Mg-Sc-Fe compound MgSc2Fe [P4/mmm]; TM; density of states within about 0.2 eV of the Fermi energy 0.393 states/eV per atom